1. methylated amorphous SiO2 (a model of SiOCH), with 2.8 Si-CH3 and 1.4 OH per nm², reaction O-H* + SiMe2(C2H4CF3)(NMe2) → O-SiMe2(C2H4CF3)* + HNMe2 (SiMe2(C2H4CF3)(NMe2) = (dimethylamino)dimethyl(3,3,3-trifluoropropyl)silane), 1.45 nm² cell: ωB97M-V//r2SCAN+rVV10 (remark: r2SCAN+rVV10 missed its lab check on barriers; one patch of a glass that a learned potential made; the slab may have a lower form) barrier height measured from the adsorbed state 0.45 eV, E$_{TS}$ relative to the separated reactants -0.46 eV
2. bare Mo(110), reaction Ru(tmm)(CO)3 → Ru(tmm)(CO)2* + CO* (Ru(tmm)(CO)3 = tricarbonyl(trimethylenemethane)ruthenium) at a full inhibitor layer of bis(dimethylamino)dimethylsilane (bound by SiMe2(NMe2)2 → SiC6H17N2* + ½ H2; 2.0 per nm²), less one molecule per cell,, 1.54 nm² cell, gas at 10 Pa: transition-state theory on r2SCAN+rVV10 (remark: not checked against measurements; an unconfirmed saddle; the inhibitors move aside, over an unknown barrier; with estimated vibrations) Arrhenius activation energy of the reaction from the adsorbed state at 250 °C 0.42 eV, lg(A/s⁻¹) for the forward reaction of the adsorbed reactant, T = 250 °C 13.1, log10 of the forward rate constant from the adsorbed state (s⁻¹) at 250 °C 9.0, log10 of the back-reaction rate constant in s⁻¹ at 250 °C 12.5, log10(r$_{fwd}$ / s⁻¹) per site at 250 °C, reverse reaction neglected 4.2
3. single Ta-for-Co substitution 3.8 Å under the terminating Si plane of CoSi$_{2}$(111), off-site relaxation of Ta: rev-vdW-DF2 vertical position of Ta above the clean surface's outermost atoms -2.93 angstrom, shift of Ta from its lattice site 0.85 angstrom, distance from the tantalum atom to its nearest silicon neighbor 2.47 angstrom, Bader charge of the tantalum atom 0.77 e, max. host atom displacement 1.14 angstrom
4. low-density amorphous InGaZnO$_{4}$ (4.75 g/cm³), O atom (bonded to 2 Ga and 1 Zn; 3.14 Å from the defect) at an O vacancy (charge 0; the missing O was bonded to 1 In, 1 Ga and 1 Zn; nearest metals In at 1.5 Å, Zn at 1.7 Å, Ga at 2.7 Å, Zn at 2.9 Å and Zn at 3.5 Å): r2SCAN (remark: not checked against measurements; a learned potential made the glass; includes a lasting rearrangement of the glass; with the core hole its sign may differ) ΔE$_{B}$(O 1s, initial state) with respect to the pristine-film O average -0.76 eV, initial-state O 1s core-level binding energy shift relative to the same atom in the defect-free structure -0.18 eV
5. a-HfO$_{2}$ with a surface OH coverage of 6.7 per nm², reaction O-H* + Ru(EtCp)2 → O-Ru(EtCp)* + EtCpH (Ru(EtCp)2 = bis(ethylcyclopentadienyl)ruthenium) at a full inhibitor layer of 3-hexyne (bound by hexyne + H* → C6H11*; 2.5 per nm²), less one molecule per cell,, 1.19 nm² slab cell, gas phase at 10 Pa: transition-state theory on r2SCAN+rVV10 (remark: not checked against measurements; from a constrained structure, not a true saddle; one patch of a glass that a learned potential made; with estimated vibrations) log10 of the reactive sticking coefficient at 250 °C -19.9
6. (001) face of bare monoclinic WO$_{3}$, ordered monolayer of the alcohol C4H10O (R-OH → RO* + H*, R = butyl, H* on a surface anion), molecular coverage 3.69 nm⁻², 2 per periodic cell: BEEF-vdW on rev-vdW-DF2 geometries (remark: not checked against measurements; protons moved, so the layer isn't quite the equation's product) reaction energy per molecule relative to the uncoated surface and gas-phase molecules (negative = favorable) -1.08 eV
7. gaseous ZnEt, name: ethylzinc: r2SCAN-D4//ωB97X-D3(BJ) (remark: not checked against measurements) VIE 7.20 eV, adiabatic ionization energy (AIE) 7.09 eV, VEA 0.60 eV, adiabatic EA 0.68 eV, vertical photodetachment energy of the anion 0.72 eV
8. polar orthorhombic (Pca21) ZrO$_{2}$ with Pb on 9.38% of the cation sites and compensating vacancies on 4.69% of the O sites, no applied stress, Zr$_{29}$Pb$_{3}$O$_{61}$ quasirandom supercell (one configuration), homogeneous reversal via polar-spacer layer interchange: r2SCAN+rVV10 (remark: not checked against measurements) ΔE$_{sw}$ (switching barrier) 49.5 meV per formula unit, energy difference between the reversed and initial states at fixed dopant positions 49.1 meV per formula unit, P$_{s}$ = ΔP/2 along the c axis 39.3 μC/cm²
9. La-substituted wurtzite AlN (16.7% cation-site substitution), ε = +3% (biaxial), (0001) film, Al$_{40}$La$_{8}$N$_{48}$ SQS supercell, collective wurtzite-to-wurtzite inversion via the layered-hexagonal geometry: r2SCAN (remark: the same calculation in r2SCAN+rVV10 missed its lab check; real films switch at far lower fields) intrinsic E$_{c}$ from the steepest slope of the path (forward) 26.6 MV/cm, intrinsic E$_{c}$ from the steepest slope of the path (backward) 25.6 MV/cm
10. adsorbate-free Ru(0001), C atom (bonded to 2 F and C, and to Ru of the surface; C-F 1.35 to 1.48 Å, C-C 1.50 Å, C-surface Ru 2.10 Å) of intact adsorbed hexafluorobutadiene, adsorption density 0.99 nm⁻²: r2SCAN ΔSCF on r2SCAN+rVV10 geometries (remark: its lab check passed, but had no case like this) binding energy E$_{b}$ of the carbon 1s level with respect to the Fermi energy after calibration to one experimental line 287.17 eV
11. H$_{2}$O + GeF(OH)$_{3}$ reaction yielding HF + Ge(OH)$_{4}$ in water, undissociated solutes at 1 mol L⁻¹ in pure water, no explicit solvent molecules: PBE0-D3(BJ)/SMD//B3LYP-D4 (remark: checked against only a few measurements; the continuum hydrates HF too weakly) ΔG of reaction (25 °C) 20.6 kJ/mol
12. gallium substituting for a single nickel atom 0.7 Å beneath the nickel-terminated (100) surface of delta-Ni$_{2}$Si, cell edges b₀ < a₀ < c₀, Ga sits off the site in the optimized structure: rev-vdW-DF2 (remark: this method missed its lab check on pure metals; reference state: a host atom moved far off its site) energy of segregation from the corresponding site 3.8 Å deep to this site (negative if favorable) -1.19 eV